Computed values

According to r²SCAN, Ti$_{3}$NbFe (#12) has a calculated band gap of 0.00 eV.
At the r²SCAN level, Ti$_{2}$AuGa$_{3}$ (#44) shows a colour CIELAB (L*) of 75, a colour CIELAB (a*) of 0.00, a colour CIELAB (b*) of 1 and a colour CIELAB (C*) of 1.
At the r²SCAN level, Ba$_{2}$Pt$_{3}$CuGe$_{4}$ (#115) shows a plasma frequency of 4.30 eV, a rms Fermi velocity of 5.37 ×10⁵ m/s, a resistivity times mean free path of 15.3 ×10⁻¹⁶ Ω m², a lowest plasma frequency of 3.25 eV, a highest plasma frequency of 4.74 eV and a resistivity times mean free path along best axis of 12.3 ×10⁻¹⁶ Ω m².
At the r2SCAN+U level, Y$_{2}$NiAlO$_{6}$ (#14) shows an elastic constant (C46) of 1.9 GPa.
At the r2SCAN+rVV10 level, KLiTcCl$_{6}$ (#163) shows a formation energy of -1.60 eV per atom.
According to r2SCAN+U+rVV10, Mn$_{3}$SnBr$_{8}$ (#166) has a sizes of spin moments (with spin-orbit coupling, Mn) of 4.58 μB.
According to r²SCAN, Sc$_{3}$Ru$_{2}$RhSn$_{3}$ (#189) has a mean interband ε2 from 800 to 2500 nm of 22.
At the r2SCAN+U level, RbCeTa$_{2}$O$_{7}$ (#123) shows an electron effective mass of 0.56 electron masses.